Simulation summary

orthorhombic MgSiN2 in Pna21, (100) surface, 5.3 Å film
functional: PBEsol+D3
remark: doubtful: it includes the strain energy of another functional's geometry
surface energy: 2.3 J/m²

(11-20) InGaSb₂ surface in P3m1, #156, d_slab = 8.9 Å
functional: SevenNet-l3i5 (machine-learned potential)
surface energy: 0.3 J/m²

(0001) 4H hexagonal Ag surface, d_slab = 12.1 Å
functional: GGA-PBEsol
surface energy: 1.0 J/m²
lab value: Ag (Fm-3m): mean surface energy 1.14 J/m²

(001) marcasite LiO₂ surface in Pnnm, #58, d_slab = 6.6 Å
functional: GGA-PBEsol
remark: doubtful: it includes the strain energy of another functional's geometry
surface energy: 0.4 J/m²

CsK3Cl4 in R-3m, (11-20) surface, 4.6 Å film
functional: WC
remark: doubtful: it includes the strain energy of another functional's geometry
surface energy: 0.2 J/m²

InGaPAs in P3m1, (11-20) surface, 6.1 Å film
functional: GGA-PBE
remark: doubtful: it includes the strain energy of another functional's geometry
surface energy: 0.5 J/m²

(100) NiCuAl₂ surface in Imm2, #44, d_slab = 8.2 Å
functional: GGA-PBE
remark: doubtful: it includes the strain energy of another functional's geometry
surface energy: 1.4 J/m²

(110) KInS₂ surface in I-42d, #122, d_slab = 7.6 Å
functional: PET-OMAD-S (machine-learned potential)
surface energy: 0.4 J/m²

Na2CuInP2 in P-4m2, (001) surface, 14.2 Å film
functional: PET-OMat-S (machine-learned potential)
surface energy: 0.2 J/m²

hcp Rh in P63/mmc, (10-11) surface, 10.3 Å film
functional: PET-OMat-S (machine-learned potential)
surface energy: 2.1 J/m²

(110) Li₂SiO₃ surface in Cmc2₁, #36, d_slab = 9.2 Å
functional: r²SCAN
surface energy: 1.7 J/m²

Cd5Se2Te3 in Cm, (010) surface, 9.1 Å film
functional: PET-OMAD-S+D3(BJ) (machine-learned potential)
surface energy: 0.5 J/m²

(11-20) TaNbN surface in P3m1, #156, d_slab = 6.2 Å
functional: PW91
remark: doubtful: it includes the strain energy of another functional's geometry
surface energy: 2.8 J/m²

(11-20) GaN surface in R-3m, #166, d_slab = 4.7 Å
functional: PBE+D3(BJ)
remark: doubtful: it includes the strain energy of another functional's geometry
surface energy: 1.7 J/m²

(001) Co₂Cu₃ surface in Immm, #71, d_slab = 18.4 Å
functional: PET-OMat-S (machine-learned potential)
surface energy: 1.8 J/m²

(010) AuCu₃Sn₄ surface in C2/m, #12, d_slab = 6.3 Å
functional: PET-OMat-S (machine-learned potential)
surface energy: 0.7 J/m²

(11-20) Pb₃S₂Se surface in P-3m1, #164, d_slab = 6.3 Å
functional: PET-MAD-S 1.6 (machine-learned potential)
surface energy: 0.6 J/m²

(0001) NaMo₃S₃ surface in P6₃/m, #176, d_slab = 4.4 Å
functional: LDA
remark: doubtful: it includes the strain energy of another functional's geometry
surface energy: 1.3 J/m²

(11-20) HfMoN₂ surface in P-6m2, #187, d_slab = 7.3 Å
functional: PET-OMat-S (machine-learned potential)
surface energy: 1.8 J/m²

(100) Cd₂ZnS₂Se surface in Imm2, #44, d_slab = 8.1 Å
functional: MACE-MPA-0 (machine-learned potential)
surface energy: 0.3 J/m²

(0001) Al₂Cu surface in P-3m1, #164, d_slab = 18.7 Å
functional: LDA
remark: doubtful: it includes the strain energy of another functional's geometry
surface energy: 1.4 J/m²

(001) PbCl2-type BaI₂ surface, d_slab = 5.3 Å
functional: GGA-PBEsol
surface energy: 0.1 J/m²

(100) MnP-type NiSi surface in Pnma, #62, d_slab = 10.2 Å
functional: GGA-PBEsol
surface energy: 2.4 J/m²

(110) Ni₃Cu₂Al₅ surface in P4/mmm, #123, d_slab = 6.2 Å
functional: WC
remark: doubtful: it includes the strain energy of another functional's geometry
surface energy: 1.8 J/m²